{"compound": "an O vacancy near the interface of amorphous HfO2 on amorphous In3GaZn2O8", "system": "0.1 Å into the amorphous HfO2 from interface 1", "method": "HSE06", "remark": "one site in one model; one charge is only metastable; a lower structure may be missing; this method missed its lab check", "transition level above valence band of amorphous In3GaZn2O8 (+2/0) [eV]": 3.38}
{"compound": "bond scission in a free InCl(NH2)2 molecule to form InCl(NH2) and NH2", "method": "ωB97M-V//ωB97X-D3(BJ)", "remark": "not checked against measurements", "bond dissociation energy at 0 K [eV]": 3.02}
{"compound": "gaseous ReO2(OMe)⁻", "system": "doublet, anion of: methoxodioxorhenium", "method": "ωB97X-D3(BJ)", "zero-point energy [eV]": 1.275, "lowest harmonic wavenumber [cm-1]": 62, "highest harmonic wavenumber [cm-1]": 3048}
{"compound": "the gas-phase reaction Al(CH3CH(CH2)CH3)2Cl → Al(CH3CH(CH2)CH3)(CH3)Cl + CH3CHCH2", "method": "rev-vdW-DF2//PBE0-D3(BJ)", "remark": "not checked against measurements", "reaction enthalpy at 298 K [kJ/mol]": 74.6}